Measurements on SiC (β, cubic, F-43m) find a formation enthalpy of -0.338 eV/atom (298 K). We ran PBE on rock salt carborundum [Fm-3m] and found that its heat of formation is 0.5 eV per atom.
When thallium carbide (Tl4C3) [R-3m] is calculated with PW91 (remark: doubtful: it includes the strain energy of another functional's geometry), the heat of formation is 1.6 eV per atom.
When Mn2IrPd intermetallic [P4/mmm] is calculated with optB86b-vdW (remark: doubtful: it includes the strain energy of another functional's geometry), the heat of formation is -0.1 eV per atom.
In the lab, Ga2O3 (C2/m) shows a formation enthalpy of -1080 kJ/mol, or -2.24 eV/atom (298 K). We ran LDA on α-gallium sesquioxide (remark: doubtful: it includes the strain energy of another functional's geometry) and found that its heat of formation is -2.2 eV per atom.
We ran WC on indium aluminum oxide (InAl3O6) [R3] (remark: doubtful: it includes the strain energy of another functional's geometry) and found that its heat of formation is -2.7 eV per atom.
We ran r²SCAN on TiTaNb2N4 [P3m1] and found that its heat of formation is -1.4 eV per atom.
When MgGeCS [Pmm2] is calculated with rev-vdW-DF2, the heat of formation is -0.1 eV per atom.
When yttrium titanium oxide (Y3TiO6) [Cm] is calculated with MACE-MPA-0 (machine-learned potential), the heat of formation is -3.5 eV per atom.